Calculated properties

Calculations on triclinic Na2Cu5Si4O14 (space group #2) with r²SCAN+U yield a bulk modulus B of 65 GPa.
Calculations on rhombohedral SbAs(0001) (space group #160) with r²SCAN+rVV10 yield a surface energy per unit area of 0.32 J/m^2.